NH$_2$/H-terminated Si(100)-(2×1) (one of each per dimer, all NH$_2$ on the same side of the dimer row), band of the Si-H stretch of SiH bonded to three Si (2 modes per cell) at the reacting site after the step N-H* + MoO2Cl2 → N-MoO2Cl* + HCl, 1.2 nm² cell by r2SCAN+rVV10 (remark: not checked against measurements; this method's intensities are noisy on Si and Ge, and weak ones by twofold or more; the product may have lower forms) -> infrared band strength per cell for out-of-plane polarisation 19 km/mol
hydroxylated α-cristobalite SiO$_2$(101) (single silanols, 4.9 OH/nm²), band of the bend of OH bonded to Si (mixed with the motion of the slab's own bonds; Si-O stretch of OH bonded to Si; 2 modes per cell) at the reacting site before the step O-H* + SiH2I2 → O-SiH2I* + HI, 1.6 nm² cell by rev-vdW-DF2 (remark: not checked against measurements) -> infrared band strength per cell for out-of-plane polarisation 11 km/mol